surface reaction Ti(CH3)Cl3* + H* ⟶ Ti(CH3)Cl2* + HCl* on the Si/Ti-terminated Ti5Si3(0001) slab
functional: rev-vdW-DF2
remark: this method missed its lab check; the program warned about an electronic state; probably too high; no saddle, and the path may rise further
top of the proposed energy profile, referenced to the individually adsorbed reactants: 3.39 eV

the reaction acac* + HCOOH* → Hacac* + HCOO* on Cu(111), Hacac: acetylacetone (enol), acac: acetylacetonate
functional: r2SCAN+rVV10//rev-vdW-DF2
remark: the same calculation in rev-vdW-DF2 missed its lab check; no saddle, as the path falls straight to the products; the top lies below the separated reactants or products
top of the proposed energy profile, referenced to the individually adsorbed reactants: -0.11 eV